| Crystal | System | Functional | Remark | Result |
|---|---|---|---|---|
| α-cristobalite SiO₂(101) surface with 4.9 single silanol groups/nm² | reaction Ge-O-H* + SiH3(NiPr2) → Ge-O-SiH3* + HNiPr2 (next cycle's ligand exchange; following O-H* + GeCl4 → O-GeCl3* + HCl and then O-GeCl3* + H2O → O-GeCl2(OH)* + HCl and then O-GeCl2(OH)* + H2O → O-GeCl(OH)2* + HCl and then O-GeCl(OH)2* + H2O → O-Ge(OH)3* + HCl; the grafted Ge is bonded to one O of the surface), calculated in a cell of 1.63 square nanometers | r²SCAN+rVV10 | this method missed its lab check on barriers; a higher saddle may lie on the way; the saddle covers only a later part of the step | forward activation energy E_a (from the initial state) 0.24 eV; transition state energy E_TS referenced to the non-interacting reactants -0.70 eV; overall activation energy (maximum energy increase from any state to any later state, including desorption) 0.67 eV |
| (2×1) Si(100) with one hydrogen atom chemisorbed on each atom of the surface dimers | etch step (*Si)2(*SiH)Si• + SF4(g) → (*Si)2(*SiH)SiF + SF3(g) (the dangling bond taking F from SF4), computational cell spanning 1.18 nm² in the surface plane | HSE06-D3(BJ)//r²SCAN+rVV10 with a CCSD(T) cluster correction | this method missed its lab check on barriers; semilocal DFT tends to lower or remove radicals' barriers | activation energy E_a with respect to the adsorbed reactant state 0.59 eV; transition state energy E_TS referenced to the free reactants 0.32 eV |
| (2×1) Ge(100) with H on every dimer atom, one each | etch step (*Ge)2GeF2 + F(g) → (*Ge)GeF3 + *Ge• (F• breaking the Ge-Ge back bond; once the site has reacted with 1 HF), simulation cell with a 1.28 nm² cross-section parallel to the surface | HSE06-D3(BJ)//r²SCAN+rVV10 | this method missed its lab check on barriers; a barrierless path may exist; its electronic state is in doubt; semilocal DFT tends to lower or remove radicals' barriers; the saddle covers only part of the step; the saddle may be that of another motion | activation barrier from the start of the path 0.25 eV; apparent activation barrier relative to the separated reactants -2.23 eV; reverse reaction barrier 0.72 eV |